DFT results

| Compound | Case | Functional | Remark | Smallest bond length between Si of the adsorbate and Ru of the surface [angstrom] | Smallest bond length between H of the adsorbate and Ru of the surface [angstrom] | Maximum Si-H bond length within the adsorbate [angstrom] | Si–Cl bond length in the adsorbate [angstrom] |
|---|---|---|---|---|---|---|---|
| SiH<sub>2</sub>Cl adsorbed on Ru/Si-terminated CsCl-type RuSi(110) precovered with 12.3 F per nm² | 0.97 nm² surface supercell | rev-vdW-DF2 | the surface itself rearranges; the layer rearranges into a lower form than its reference; an adsorbed state may be short-lived; the layer has a lower arrangement that the search missed; may include a further rebuilding of the surface | 2.36 | 1.67 | 1.78 | 2.09 |